Computed values

Sr3SSe2 [P-3m1] by DFT (PBEsol) => calculated band gap 2.06 eV
MgAu8Ga2 [P-1], neutral Au vacancy (site 1 of 4), 33-atom cell, from the pure elements by DFT (r2SCAN) => defect formation energy 0.23 eV
Ru3PtAl4 [No. 47], Cd-on-Al substitution (next to 6 Al and 8 Ru), on 1 of 16 sublattice sites by OFR2 => density of states within about 0.4 eV of the Fermi level 0.576 states/eV per atom
Ga5PAs4 [I-4m2], (100) surface, 7.9 Å film by r2SCAN+D3(BJ) => ionization energy 5.24 eV
YRhBC [P4/nmm], neutral Rh vacancy, 32-atom cell by hybrid DFT (HSE06) => density of states within about 0.4 eV of the Fermi level 0.244 states/eV per atom
Mo3IrPt2 [No. 10], (100) slab, film thickness 4.9 Å by MACE-MPA-0 (machine-learned potential) => surface energy 2.14 J/m2
Mg3Y4Ru2 [No. 10], neutral Mg-on-Ru antisite defect, 36-atom supercell, referenced to the pure elements by DFT (PBEsol) => defect formation energy 0.81 eV
famatinite-type Cu3AsSe4, Ag-on-As substitution, on 1 of 4 sublattice sites by DFT (r2SCAN) => lattice constant a 5.557 Å, lattice constant c 11.10 Å, mean distance from the doped site to its 4 nearest neighbours 2.542 Å, change in volume per atom -0.007 %
ZnO [No. 216], Ag-on-Zn substitution, on 1 of 16 sublattice sites by optPBE-vdW => net spin moment of the cell 0.995 μB, largest spin moment on one atom 0.233 μB
Ti6Ga2Se [No. 225] by hybrid DFT (HSE06) => lattice constant a 8.588 Å, density 5.302 g/cm³, mean distance to the nearest neighbour 2.541 Å, mean distance from Ga to its 12 nearest neighbours 3.047 Å
LaAg3Al [I4mm] by OFR2 => density of states within about 0.2 eV of the Fermi level 0.774 states/eV per atom
NbNi [No. 123], (110) slab, film thickness 3.8 Å by DFT-LDA => density of states within about 0.2 eV of the Fermi level 1.141 states/eV per atom
alpha-GeSe [No. 62], Re-on-Ge substitution, on 1 of 16 sublattice sites by HSEsol (remark: doubtful: the run may have ended in a false, metastable or unconverged electronic or spin state) => calculated gap between filled and empty levels 0.000 eV
Mg2AgPd3Zn2 [No. 69] by DFT (PBEsol) => energy of formation -0.51 eV/atom
Ta5Nb3N6 [No. 12] by HSEsol => density of states within about 0.4 eV of the Fermi level 0.271 states/eV per atom, energy of mixing from Nb4N3 and Ta4N3 in the I4/mmm structure 3.960 meV/atom
LaRhNiSi2 [P4/nmm] by MACE-MPA-0 (machine-learned potential) => energy of formation -0.96 eV/atom